Computed values

Crystal  Symmetry  System  Method  Result
PtIrPr  Imma, No. 74  -  hybrid DFT (HSE06)  net magnetic moment μ 0.69 μB/atom
Sr8IrRu3  Pm-3m  -  PET-OMat-S (machine-learned potential)  formation enthalpy 0.39 eV atom⁻¹
ZnAgBaAs2  I-4m2, No. 119  on the lattice of BaCuZnAs2  DFT-PBEsol  bulk resistivity × MFP, c direction 15.46 10⁻¹⁶ Ω m²
V2Ti  Fd-3m, No. 227  -  DFT (r2SCAN)  DOS within ~0.2 eV of EF 2.699 states/eV per atom
Mo3Nb5  P4/mmm, No. 123  at 1.5 GPa  hybrid DFT (HSE06)  DOS within ~0.2 eV of EF 0.702 states/eV per atom
Sc3La  Cmmm, No. 65  -  BEEF-vdW  formation enthalpy 0.08 eV atom⁻¹
K2PdSe2  Cmc21  -  DFT-PBEsol  atomic volume 27.3 A^3/atom
HgPb2O2Cl2  C2/m, No. 12  -  RPA@r2SCAN  formation enthalpy -1.14 eV atom⁻¹
cubic boron phosphide  -  -3.6% biaxial strain in the (111) plane, other dimensions held  r2SCAN+D3(BJ)  strain energy 50.11 meV per atom; ⟨σ∥⟩ (tension positive) -20.31 GPa
GaLuY2N  P4/mmm, No. 123  on the lattice of Y2ScGaN  DFT (r2SCAN)  computed VBM–CBM gap 0.00 eV
PdMo2Te3Se3  R3, No. 146  -  r2SCAN+rVV10+SOC  DOS within ~0.2 eV of EF 0.763 states/eV per atom; largest local magnetic moment (spin contribution) 0.203 μB; largest single-atom μ_orb (magnitude) 0.025 μB
Zr3Y  P63/mmc, No. 194  -  hybrid DFT (HSE06)  DOS within ~0.2 eV of EF 0.649 states/eV per atom